Calculated properties

crystal  case  method  remark  result
amorphous In-Ga oxide (In:Ga = 2:1)  In atom (with a share of the trapped electrons; neighbours O at 2.13, 2.16, 2.23, 2.31 and 2.45 Å; nearest metal Ga at 2.72 Å; 1.86 Å from the defect) at an O vacancy (charge 0; the missing O was bonded to 2 In and 1 Ga; nearest metals Ga at 1.7 Å, In at 1.9 Å, In at 2.4 Å, In at 3.0 Å and Ga at 3.1 Å)  LAK on r²SCAN geometries  such values missed their lab check, which had only other elements; a learned potential made the glass  C_Q(¹¹⁵In) 323 MHz; EFG asymmetry parameter η 0.41
a-InZnO (In:Zn = 5:1)  In atom (bonded to 5 O at 2.08 to 2.15 Å), pristine structure from quench run 4  LAK on r²SCAN geometries  such values missed their lab check, which had only other elements; a learned potential made the glass  C_Q(¹¹⁵In) 196 MHz
a-InZnO (In:Zn = 2:1)  In atom (bonded to 5 O; 3.96 Å from the defect) at interstitial H (charge -1; as H on metal; nearest metals Zn at 1.6 Å, Zn at 1.8 Å, Zn at 2.9 Å, In at 2.9 Å and In at 3.1 Å)  LAK on r²SCAN geometries  such values missed their lab check, which had only other elements; a learned potential made the glass; usually not the lowest form at this charge  C_Q(¹¹⁵In) -67 MHz